Simulation summary

Cu(NO3)2 in Cmc21; r2SCAN+U+rVV10; bulk modulus B$_0$: 23 GPa